Computed values

According to HSE06 (relaxed in HSE06), H interstitial in amorphous In-Ga-Zn-O (In:Ga:Zn = 1:3:6) (averaged across sites) (remark: a learned potential made the glass; not checked against measurements; only 16 of 32 sites gave a value; a larger cell would probably lower r2SCAN's barrier at some sites) has an Ea,min of the single hop from H on metal to hydroxyl, q = -1 of 1.25 eV.

According to r2SCAN, interstitial H in amorphous InGaZnO4 (cooled at 270 K/ps) (mean over sites) (remark: a learned potential made the glass; not checked against measurements; in r2SCAN it would probably ionise first at some sites) has a lowest barrier for a single H hop between metal atoms, charge state -1 of 0.83 eV.